When the (110) facet of Cs2RbFeF6 in Fm-3m, #225 (d_slab = 9.7 Å) is calculated with LDA (remark: doubtful: it includes the strain energy of another functional's geometry), the surface energy is 0.4 J/m².
When the (110) surface of CaPtZn3 in Cmcm (20.5 Å film) is calculated with r2SCAN+SOC (remark: doubtful: it includes the strain energy of another functional's geometry), the surface energy is 1.0 J/m².
When the (100) facet of Yb3Co in Pnma, #62 (d_slab = 7.1 Å) is calculated with PET-OMat-S (machine-learned potential), the surface energy is 1.0 J/m².
When the (100) facet of RhCoP in P4/nmm, #129 (d_slab = 3.5 Å) is calculated with PBEsol, the surface energy is 2.2 J/m².
When the (100) surface of Tl2ZnSnSe4 in I-42m (12.0 Å film) is calculated with PBEsol, the surface energy is 0.2 J/m².
We ran optPBE-vdW on the (110) facet of Fe5Ir4 in I4/mmm, #139 (d_slab = 11.0 Å) (remark: doubtful: it includes the strain energy of another functional's geometry) and found that its surface energy is 2.6 J/m².
When the (110) facet of MoCo3Al2 in P4/mmm, #123 (d_slab = 9.7 Å) is calculated with rVV10 (remark: doubtful: it includes the strain energy of another functional's geometry), the surface energy is 2.6 J/m².
We ran EAM (force field) on the (001) facet of Au6Cu5 in Immm, #71 (d_slab = 5.9 Å) and found that its surface energy is 1.3 J/m².
When the (100) facet of V2Al3 in P4/m, #83 (d_slab = 9.0 Å) is calculated with HSE06 (remark: doubtful: it includes the strain energy of another functional's geometry), the surface energy is 2.2 J/m².
We ran r2SCAN+SOC on the (010) facet of W2Si in Fddd, #70 (d_slab = 8.4 Å) (remark: doubtful: it includes the strain energy of another functional's geometry) and found that its surface energy is 2.7 J/m².
When the (010) facet of Hf3TiIn in Cmcm, #63 (d_slab = 11.3 Å) is calculated with HSE06 (remark: doubtful: it includes the strain energy of another functional's geometry), the surface energy is 1.5 J/m².
When the (11-20) facet of Co5Cu in P-6m2, #187 (d_slab = 4.9 Å) is calculated with PBEsol, the surface energy is 2.8 J/m².
We ran r2SCAN on the (110) facet of HfAuCuIn in F-43m, #216 (d_slab = 9.2 Å) and found that its surface energy is 1.3 J/m².
We ran r2SCAN+SOC on the (110) facet of VMoRu in P4/nmm, #129 (d_slab = 8.5 Å) (remark: doubtful: it includes the strain energy of another functional's geometry) and found that its surface energy is 2.7 J/m².
When the (001) surface of Ag4Cu3 in I4/mmm (12.6 Å film) is calculated with EAM (force field), the surface energy is 1.0 J/m².
We ran N12 on the (110) facet of RuFeP4 in P2/m, #10 (d_slab = 9.7 Å) (remark: doubtful: it includes the strain energy of another functional's geometry) and found that its surface energy is 1.6 J/m².
When the (11-20) facet of HgSbAs in P3m1, #156 (d_slab = 15.8 Å) is calculated with PBEsol, the surface energy is 0.4 J/m².
We ran r2SCAN on the (101) surface of CuGa2Te4 in I-42m (10.3 Å film) and found that its surface energy is 0.4 J/m².
When the (110) facet of half-Heusler VRuSb (d_slab = 8.4 Å) is calculated with PBEsol, the surface energy is 1.9 J/m².
We ran PBEsol on the (010) facet of Au6Ag2Ge in Cmmm, #65 (d_slab = 14.1 Å) and found that its surface energy is 1.1 J/m².
We ran r2SCAN on the (110) surface of NbRu3Ge2 in P4/mmm (8.5 Å film) and found that its surface energy is 1.6 J/m².
When the (010) facet of CuAlSTe in Cc, #9 (d_slab = 15.9 Å) is calculated with HSE06, the surface energy is 0.4 J/m².
We ran r2SCAN on the (11-20) facet of Zn5Se3Te2 in R3m, #160 (d_slab = 6.2 Å) and found that its surface energy is 0.4 J/m².
When the (11-20) surface of UCuGa in P63/mmc (9.1 Å film) is calculated with r2SCAN, the surface energy is 1.5 J/m².
We ran PET-MAD-S 1.6 (machine-learned potential) on the (110) facet of Pd5Ag3 in Fmmm, #69 (d_slab = 9.1 Å) and found that its surface energy is 1.3 J/m².
When the (101) surface of Ta4RhCo in P4/mcc (7.8 Å film) is calculated with PBEsol, the surface energy is 2.9 J/m².
When the (100) facet of LaZnPO in P4/nmm, #129 (d_slab = 10.0 Å) is calculated with HSE06, the surface energy is 1.0 J/m².
We ran optB86b-vdW on the (11-20) facet of CoWP2 in P63/mmc, #194 (d_slab = 4.9 Å) (remark: doubtful: it includes the strain energy of another functional's geometry) and found that its surface energy is 2.5 J/m².
We ran HSE06 on the (110) facet of CaLa2Zn in P4mm, #99 (d_slab = 10.3 Å) (remark: doubtful: it includes the strain energy of another functional's geometry) and found that its surface energy is 0.7 J/m².
When the (11-20) facet of AuAg3In in R3m, #160 (d_slab = 7.4 Å) is calculated with r2SCAN, the surface energy is 0.8 J/m².
We ran SCAN on the (100) surface of LaSe2 in Immm (6.4 Å film) (remark: doubtful: it includes the strain energy of another functional's geometry) and found that its surface energy is 0.8 J/m².
We ran LDA on the (110) surface of Rh2ZnGe in P4/mmm (8.5 Å film) (remark: doubtful: it includes the strain energy of another functional's geometry) and found that its surface energy is 1.5 J/m².